compound	symmetry	case	theory	remark	result
single Mo adatom on the Cu(100) surface alloy with 25 at.% Cr in the outermost layer	-	-	r2SCAN+rVV10	this method missed its lab check on metal adatoms; functionals disagree on its spin; the added element's arrangement is assumed	adsorption energy from the free atom (negative if bound) -3.196 eV
zinc oxide	P6₃mc	wurtzite structure, in uniaxial strain normal to (11-20), lateral lattice held	DFT-r2SCAN	past the first instability in r2SCAN	in-plane normal stress (along [0001], at the highest stress, positive in tension) 12.1 GPa; in-plane normal stress (perpendicular to [0001] in the plane, at the highest stress, positive in tension) 13.5 GPa; shortest Zn-O distance (among the unstrained crystal's neighbours, at the highest stress) 2 Å; longest Zn-O distance (among the unstrained crystal's neighbours, at the highest stress) 2.28 Å
a shorted capacitor of wurtzite Al0.67Sc0.33N (0001) between Ni(111) electrodes	-	8 cation planes thick, ordered alloy with zigzag chains of the rarer cation, fcc Ni strained to fit the film, abrupt single-domain model	RPBE on r2SCAN+rVV10 geometries	not checked against measurements	out-of-plane electric field in the film (negative if it opposes the polarization) 0.6 MV/cm
AlN(0001̄) under H coverage	-	reaction Zn(C2H5)2(g) + H* → ZnC2H5* + C2H6(g) (exchange with a surface group; the molecule's C atom bonds to the surface group's H atom, and the rest of the molecule stays on the surface) at a surface N atom, H on three top atoms in four, 1.00 nm² cell	r2SCAN+rVV10	charges from the smooth valence density	Bader charge of the reacting N atom at the transition state -2.21 e; Bader charge of the reacting H atom at the transition state 0.33 e; Bader charge of the reacting Zn atom at the transition state 0.90 e; Bader charge of the reacting C atom at the transition state -0.29 e